Simulation summary

According to GGA-PBEsol, rhombohedral Ti-W-Mo-Al compound TiW2Mo4Al (space group R3m, No. 160) has a calculated band gap of 0.00 eV.

According to HSE, monoclinic cobalt selenide (CoSe2) (space group C2/m, No. 12) (at a pressure of 9 GPa) has a calculated band gap of 0.00 eV. In the lab, CoSe2 (phase not stated) at ambient pressure shows a band gap of 0 eV (a metal, no gap).